Calculated properties

PBEsol+D3(BJ) gives Hg2Sn2AsSb3 (Cm) (remark: doubtful: it includes the strain energy of another functional's geometry) a configurational energy (C2 ordering taken as zero) of 25.87 meV per atom. HSE06 gives BaLaC (P4/nmm) (remark: doubtful: it includes the strain energy of another functional's geometry) an enthalpy of formation of 0.19 eV atom⁻¹. PBEsol gives dinickel silicide (Fm-3m) a min. optical phonon freq. at Γ (imag. as negative) of 250.5 cm^-1. PBEsol predicts that Cs2MgSnSe4 (I-42m) (with the lattice vectors of Cs2MgSnTe4) has an elastic stiffness c33 of 48.96 GPa, an elastic stiffness c44 of 2.91 GPa, a Poisson's ratio νH in the Hill approximation of 0.210, a vL (polycrystal) of 1.964 km s⁻¹, a S-wave velocity of the polycrystalline material of 1.190 km s⁻¹ and a θD from the mean sound velocity of 116.6 K. r2SCAN gives Co2Au2GaSb (P-6m2) a D(E) averaged from about 0.2 eV below to about 0.2 eV above EF of 0.743 states/eV per atom. rigid-ion Morse (force field) gives β-aluminum titanate (+1% strain applied along the [001] axis) (remark: doubtful: it relaxed to a cell whose proportions differ from the given one's by over 8%) a V/N of 10.3 Å³/atom. Measurements on unstrained MnTe (NiAs type, P63/mmc) find an ordered moment of 5 μB (for Mn). LAK predicts that wurtzite manganese telluride (+2% biaxial strain in (10-10), no Poisson relaxation) (remark: not the ground state) has a highest spin moment of any atom of 4.467 μB. PBEsol predicts that Cs2NaFeF6 (Fm-3m) has a Voigt–Reuss–Hill shear modulus of 20.56 GPa, a modulus of elasticity (Hill average) of 52.71 GPa, an elastic stiffness c11 of 61.25 GPa, an elastic stiffness c12 of 29.77 GPa, an elastic stiffness c44 of 24.59 GPa and a highest spin moment of any atom of 4.039 μB. PBEsol predicts that ZnCoC4N4Se4 (I-4) has an enthalpy of formation of 0.30 eV atom⁻¹. r2SCAN gives Ca3ScAu4 (P4/mmm) (-3% biaxial strain in the (001) plane) a strain perpendicular to the (001) plane of 3.327 %. PBEsol+DMFT predicts that FeAu4PdSb (P4/mmm) (remark: not the ground state) has a maximum PM-phase persistent d-shell moment of 2.862 μB and an instantaneous d-shell moment (maximum over sites) of 2.931 μB. Experiment gives Cu2CdSnS4 (I-42m) a band gap of 1.37 eV. r2SCAN gives stannite copper cadmium tin sulfide (I-42m) a calculated VBM–CBM gap of 0.27 eV. MACE-MPA-0 (machine-learned potential) predicts that TaNbInC (P-3m1) has a Voigt–Reuss–Hill shear modulus of 82.99 GPa, a modulus of elasticity (Hill average) of 213.8 GPa, an elastic stiffness c11 of 294.0 GPa, an elastic stiffness c12 of 107.4 GPa, an elastic stiffness c13 of 109.5 GPa and an elastic stiffness c33 of 270.8 GPa. AM05 gives PbBiSe2F (P4/nmm) a hole effective mass mh* harmonically averaged over directions of 0.409 m0. PBEsol+D3(BJ)+SOC predicts that δ-AuSn (P63/mmc) (+1.5% uniaxial strain along [0001], other dimensions held) has a D(E) averaged from about 0.2 eV below to about 0.2 eV above EF of 0.355 states/eV per atom and a Fermi-surface average of vF of 10.68 10⁵ m/s. r2SCAN gives Be2Zn3SSe4 (R3m) a calculated smallest direct gap of 2.639 eV. r2SCAN gives SnPo (F-43m) a D(E) averaged from about 0.2 eV below to about 0.2 eV above EF of 0.274 states/eV per atom, a Fermi-surface average of vF of 4.056 10⁵ m/s, an elastic stiffness c11 of 22.54 GPa, an elastic stiffness c12 of 25.36 GPa and an elastic stiffness c44 of -11.21 GPa. HSE06 gives Pt3Mn4 (R3) (P = 5 GPa) (remark: not the ground state) a calculated VBM–CBM gap of 0.00 eV. r2SCAN+D3(BJ)-ATM predicts that C6H5I2N (P2_12_12_1) has an electron effective mass of 1.90 m0. HSE06 gives SrMgS2O8 (R-3) a calculated VBM–CBM gap of 8.27 eV. When Ag2ZnSnS4 (pirquitasite, I-4) is measured, the density is 4.822 g/cm³ (calculated from X-ray cell, X-ray diffraction). r2SCAN gives silver zinc tin sulfide (P-42m) (P-42m chemical order, 33% hetero-pairs) a crystal density of 4.664 g/cm^3, an average nearest-neighbor distance ⟨dNN⟩ of 2.395 Å, an a-axis length of 5.945 Å and a length of lattice vector c of 10.64 Å. HSE12s gives InGa2 (I4/mmm) (under biaxial strain of +2% in the (001) plane) a calculated VBM–CBM gap of 0.00 eV. LDA predicts that Sc2InB2N5 (R3m) (P = 1.5 GPa) has a D(E) averaged from about 0.2 eV below to about 0.2 eV above EF of 0.400 states/eV per atom. PBEsol+SOC gives HfAuCuIn (F-43m) (with the lattice vectors of HfPdCuIn) a D(E) averaged from about 0.2 eV below to about 0.2 eV above EF of 0.331 states/eV per atom.